Simulation summary

antiperovskite Ba3SnO (Pm-3m) by r²SCAN+rVV10 => net magnetization 0.00 μB/atom
TcRu3 (Pmmn) by r2SCAN meta-GGA => net magnetization 0.00 μB/atom